Compound & Space group & Case & Method & Remark & Result \\
\hline
bare monoclinic ZrO2(001) & - & surface Zr atom (bonded to 4 O, and to Cl of the adsorbate; 0.9 Å below the adsorbate-free surface's top heavy atom) beside reacted SiMe3Cl (split into C3H9Si (on O) and Cl (on Zr)), coverage 0.93 per nm² & r2SCAN ΔSCF on r2SCAN+rVV10 geometries & its lab check passed, but had no case like this; the surface is metastable, as it has a lower form; its calibration, in a metal, may not carry over; other products may be lower; less sure for a transition metal in a compound & E_B(Zr 3d5/2) (adsorbate-free surface E_vac = 0, calibrated to one experimental line) 187.19 eV \\
wurtzite GaN & - & lithium–silicon complex (Li_Ga–Si_Ga), q = 0, S = 1/2, approximate Cs symmetry & PBEsol on HSE06 geometries & - & total spin population on the Ga atoms 0.00 electrons; total spin population on the Li atoms 0.02 electrons; total spin population on the N atoms 0.98 electrons; total spin population on the Si atoms 0.00 electrons \\
clean RuO2(110) surface & - & ordered monolayer of the amine C18H39N (R-NH2 → RNH2*, R = octadecyl), grafting density 5.1 molecules/nm², 2 per simulation cell & BEEF-vdW on rev-vdW-DF2 geometries & not checked against measurements; r2SCAN+rVV10's magnetism here may be an artefact & bare-substrate work function 5.78 eV \\
In2O3 (Ia-3) doped with iodine to 9.5×10²⁰ cm⁻³ (2.08% of the oxygen sites) & - & neutral dopants on a regular lattice, r2SCAN cell of the dopant-free crystal, SOC off & HSE06 on r2SCAN geometries & not checked against measurements & Fermi energy referenced to the CBM (RBA, dopant-free host, same electron density) 1.201 eV; rigid-band density of states at the Fermi level of the undoped host at the same electron concentration 1.5e+21 per eV per cm³ \\
IrCl3* → IrCl2* + Cl* elementary reaction on Si-terminated IrSi ((011) facet, axes b < a < c) with an Ir precoverage of 19.1 per nm² & - & surface cell area 1.57 nm² & optB88-vdW//rev-vdW-DF2 & the same calculation in rev-vdW-DF2 missed its lab check on clean surfaces' barriers; the surface itself rearranges & E_TS − E(gas-phase reactant) -5.86 eV \\
SiH3CH3/CoSi2(110) with mixed Co/Si termination & - & - & rev-vdW-DF2 & some starts fell apart, so it may be short-lived & C–H bond length in the adsorbate 1.10 Å; C–Si bond length in the adsorbate 1.88 Å; maximum Si-H bond length within the adsorbate 1.50 Å \\
Nb/N co-doped BaTiO3 perovskite (1 Nb replacing Ti and 1 N replacing O per 8 f.u.) & - & most stable arrangement identified, unstressed, Cm (No. 8), pseudo-cubic frame a ≤ b ≤ c, mechanically clamped monodomain at 0 K & r2SCAN+rVV10 with PBEsol's Born charges and ε∞ & this method missed its lab check; seems to include a switch that may be irreversible; the cell is polar, so this may be a frozen ferroelectric's response & effective k value along b over ±1 MV/cm 231; induced polarisation along the b axis at 1 MV/cm, in the stiffer sense 4.53 μC/cm2; ESD at 1 MV/cm along b (stiffer bias polarity) 2.14 J/cm³; P_ind along b at 1 MV/cm (softer field polarity) 36.28 μC/cm2; energy storage density at 1 MV/cm along b, in the softer direction 4.84 J/cm³ \\
wurtzite AlN & P63mc & Zn on Al's site next to a vacancy of Al, charge 0, spin 1, about Cs symmetry, nucleus: Zn with 4 N at 1.98 to 2.04 Å, part of the defect, 3.16 Å from the atom with the most spin & r2SCAN on HSE06 geometries & the ground state is unsure; may be spin-contaminated & ⁶⁷Zn quadrupolar coupling constant C_Q 14.1 MHz; site spin magnetisation (Voronoi-cell integration) -0.017 electrons \\
ordered inverse spinel Zn2SnO4 & P4_122 & arsenic interstitial & DD-RSH-CAM & the guest may have taken a host atom's site & nearest-neighbour As–O distance, charge state +5 1.81 Å \\
a-InGaZnO (In:Ga:Zn = 2:3:1) & - & Ga atom (bonded to 5 O at 1.85 to 2.06 Å), defect-free quenched configuration #5 & LAK on r2SCAN geometries & such values missed their lab check; a learned potential made the glass & ⁷¹Ga NMR quadrupolar coupling parameter C_Q -14.3 MHz \\
reaction Ni(iPr-dad)* → Ni(CH3CH(CH3)NCHCHNC(CH3)CH3)* + H* on Ni/Si-terminated NiSi(010) (axes b < a < c) & - & iPr-dad: 1,4-diisopropyl-1,4-diazabutadiene & r2SCAN+rVV10//rev-vdW-DF2 & the same calculation in rev-vdW-DF2 missed its lab check; the surface itself rearranges & E_a from the adsorbed reactant 0.67 eV \\
H_i defect in amorphous In-Ga-Zn oxide, cation ratio In:Ga:Zn = 3:1:1 & - & site average & HSE06 + transition-state theory with r2SCAN prefactors & a learned potential made the glass; not checked against measurements; in r2SCAN it would probably ionise first at some sites; leaves out hops that are too fast for the theory, which lowers the mean & log10 of the hop rate (s⁻¹) for the lowest-barrier H jump between metal atoms, charge state -1, 250 °C 5.7; log10 of the hop rate (s⁻¹) for the lowest-barrier H jump between metal atoms, charge state -1, 400 °C 7.4 \\
Si vacancy with 4 added H atoms near the Si4O5N2/Si(001) interface & - & in the silicon, 3.4 Å away from interface 1 & HISS & one site in one model; a nearby site is lower; a lower state of another sort isn't counted; a broken-symmetry spin state; not checked against measurements & reaction energy ΔE for passivation with a reservoir of H2 molecules (Fermi level in the middle of the silicon band gap, negative when exothermic) -4.10 eV \\
α-cristobalite SiO2 (101) with a trimethylsiloxy grafting density of 2.4 nm⁻² and a surface OH density of 2.4 nm⁻² & - & O atom (in a molecule with no bond to the surface; bonded to C; accepting 2 H bonds from O) of intact adsorbed 2,2,6,6-tetramethyl-3,5-heptanedione (enol), θ = 0.61 nm⁻² & PBEsol ΔSCF on r2SCAN+rVV10 geometries & not checked against measurements; one of several forms of this termination & core-level O 1s binding-energy shift (relative to O bonded to C in gaseous Hthd) -0.03 eV \\
carbon-doped polar orthorhombic Hf0.5Zr0.5O2 (space group Pca2_1), C on 1.56% of anion sites, compensating V_O on 1.56% of O sites & - & zero stress, one Hf16Zr16CO62 special quasirandom structure (SQS) & DFT (LDA) & not checked against measurements & ⟨ε_∞⟩ 5.49 \\
the aqueous cleavage of the Ti-N bond of Ti(OH)3-NHTi(OH)3 (a cluster model of the oxidised surface of a nitride of Ti) by HF2⁻ with NH4⁺ & - & 3 further explicit waters, etchant at 1 mol/L, its parts already together, a path on which the metal first binds the new group & LC-ωPBE-D3(BJ)/SMD//B3LYP-D4 & this method missed its lab check; no saddle was found, so a constrained structure stands in for it; includes the metal's uptake of water; the metal may hold too few waters; forms with a further bridge, which can be much lower, were left out & ΔG(separated reactants → Ti-N cleavage TS3) at 25 °C -53.5 kJ/mol \\
ZnTe & F-43m & N on Te's site, charge -1, no free-carrier scattering, 1e20 defects/cm³ & r2SCAN + T-matrix and Boltzmann transport & this method missed its lab check on dopants that give free carriers; the defect's scattering is probably a little low & average inverse relaxation time for phonon-defect scattering at 0.5 THz 0.12 ns⁻¹; average inverse relaxation time for phonon-defect scattering at 1 THz 3.2 ns⁻¹; average inverse relaxation time for phonon-defect scattering at 1.5 THz 31 ns⁻¹; average inverse relaxation time for phonon-defect scattering at 2 THz 95 ns⁻¹ \\
a-InGaZnO (In:Ga:Zn = 1:1:2) & - & In atom (with a share of the trapped electrons; neighbours O at 2.15, 2.24, 2.25 and 2.37 Å; nearest metal Ga at 2.76 Å; 2.87 Å from the defect) at interstitial H (charge -1; as a hydroxyl; nearest metals Zn at 2.4 Å, In at 2.6 Å, In at 2.7 Å, Ga at 2.9 Å and Zn at 2.9 Å) & DFT-r2SCAN & not checked against measurements; a learned potential made the glass; it may ionize in a larger cell; metals trap two of the electrons, and in HSE06 such forms are almost never as stable as charge +1; includes a lasting rearrangement of the glass; without the cell's charged background, about 0.2 eV higher per unit of positive charge; with the core hole its sign may differ & In 1s XPS binding energy shift (initial-state approximation) referenced to the mean of all In sites in the defect-free film 0.26 eV; initial-state indium 1s core-electron binding energy minus that of the same atom without the defect 0.21 eV \\
Ru(0001) with one hcp-bound O atom per four top-layer Ru atoms (2×2 periodicity) & - & C atom (bonded to H and 2 C, and to Ru of the surface; one of 2 alike) of intact adsorbed NiCp2, θ = 0.99 nm⁻² & PBEsol ΔSCF on r2SCAN+rVV10 geometries & not checked against measurements; partly dissociated, with a bond stretched by over 18% & C 1s BE shift from C with 4 bonded H neighbors in CH4 vapor (WF of the adsorbate-free surface added) -2.07 eV \\
β-Si3N4(0001) terminated with 6.0 NH2/nm² and 6.0 NH/nm² & - & etch step (*N)2(*NH)SiF + HF(g) + HF(g) → (*N)(*NH)SiF2 + *NH + HF(g) (HF breaking the Si-N back bond (to *N), with a second HF as the proton's relay), 1.50 nm² surface cell & RPBE//r2SCAN+rVV10 & not checked against measurements; a better way to the gas may need less & ΔE_des of the gaseous product 0.10 eV \\
amorphous In-Zn oxide (In:Zn = 1:1) & - & Zn atom (bonded to 4 O; 3.88 Å from the defect) at interstitial H (charge -1; as H on metal; nearest metals Zn at 1.6 Å, In at 2.0 Å, In at 2.7 Å, Zn at 2.7 Å and Zn at 2.8 Å) & LAK on r2SCAN geometries & such values missed their lab check; a learned potential made the glass; usually not the lowest form at this charge; includes a lasting rearrangement of the glass & electric quadrupole interaction constant C_Q(⁶⁷Zn) 26.9 MHz \\
4L GaSe (stacking sequence AbbA CaaC AccA CbbC, from the bottom) & - & site letters run upward through the stack, cations lowercase and anions uppercase & DFT (LDA) & not checked against measurements & lattice constant (fixed at the monolayer value) 3.706 Å; electrostatic potential offset between vacuum plateaus (top minus bottom) 0.0 mV; perpendicular 2D polarization P_⊥ (positive from bottom to top) 0.000 pC/m \\
4H polytype of SiC (P6₃mc) in which titanium occupies 1.56% of the silicon sites (7.6×10²⁰ dopants per cm³) & - & uncharged dopants in a regular array, each on a quasi-cubic site next to 4 carbon atoms, r2SCAN lattice as before doping, 3m symmetry at the dopant, SOC ignored & DFT-r2SCAN & not checked against measurements; another form is close in energy, and other methods may prefer it & dopant-induced VB edge shift (host-core reference) -0.045 eV; VBM spectral weight 97 %; Ti share of the VB edge 0.9 %; CBM shift upon doping, with host-core alignment -0.049 eV; spectral weight retained by the conduction band edge 82 %; CBM weight on Ti 13 % \\
non-crystalline Ga2O3 & - & O atom (bonded to 3 Ga; 3.20 Å from the defect) at an O vacancy holding two H (charge +2; as one H on metal and a hydroxyl; the missing O was bonded to 3 Ga; nearest metals Ga at 1.8 Å, Ga at 1.8 Å, Ga at 2.3 Å, Ga at 2.9 Å and Ga at 3.3 Å) & HSE06 on r2SCAN geometries & such values missed their lab check; a learned potential made the glass & ¹⁷O QCC (C_Q) 4.53 MHz \\